[r2SCAN molecular dynamics] Cl/Si(100) at a coverage of 10.2 nm⁻² (substrate initially bare with p(2×2) buckled dimers), recoil ejection of Cl from the surface, kick along the outward normal to the Cl atom, which has 1 Cl-Si bond to the surface and is outermost, 1.18 nm² cell at 0 K, one trajectory after a recoil of 3.683 eV, the departing fragment being the kicked atoms with any ligands that hung on them, less any that have broken away: out-of-plane kinetic energy of the departing fragment at 13.4 fs = 3.00 eV, out-of-plane kinetic energy of the departing fragment at 25.2 fs = 2.01 eV, out-of-plane kinetic energy of the departing fragment at 46.36 fs = 0.61 eV, out-of-plane kinetic energy of the departing fragment at 81.38 fs = 0.44 eV, out-of-plane kinetic energy of the departing fragment at 152.93 fs = 0.19 eV, out-of-plane kinetic energy of the departing fragment at 220.49 fs = 0.11 eV